| formula | space group | case | theory | result |
|---|---|---|---|---|
| Nb12MoAl3 | Pmmm, No. 47 | V(Nb)⁰ (site 5 of 5), periodic cell with 32 atoms | HSE06 hybrid DFT | density of states within about 0.4 eV of the Fermi energy 0.746 states/eV per atom |
| Au3Ag12In | P4/mmm | neutral In-on-Ag antisite (site 4 of 5), 32-atom cell | DFT (PBEsol) | density of states within about 0.4 eV of the Fermi energy 0.271 states/eV per atom |
| Zr2Zn3 | P4/mbm | neutral Zr vacancy, 30-atom cell | r2SCAN meta-GGA | density of states within about 0.4 eV of the Fermi energy 0.613 states/eV per atom |
| ScPdNi4 | F-43m | - | optPBE-vdW | density of states within about 0.4 eV of the Fermi energy 1.349 states/eV per atom |
| Ge3Sb2SeTe5 | Cm, No. 8 | V(Ge)⁰ (site 1 of 3), periodic cell with 33 atoms | HSE06 hybrid DFT | density of states within about 0.4 eV of the Fermi energy 0.230 states/eV per atom |
| TaNbC2 | R-3m | - | vdW-DF-cx | density of states within about 0.4 eV of the Fermi energy 0.353 states/eV per atom |
| ScCoNiGe2 | I-4m2, No. 119 | C(i)⁰, periodic cell with 25 atoms | r2SCAN meta-GGA | density of states within about 0.4 eV of the Fermi energy 0.408 states/eV per atom; DOS spin polarization near EF -6.14 %; total magnetic moment per cell 7.131 Bohr magnetons; maximum spin magnetic moment on a single atom 1.196 Bohr magnetons |
| Ru2Ta2C3 | P-1, No. 2 | - | HSEsol | density of states within about 0.4 eV of the Fermi energy 0.276 states/eV per atom |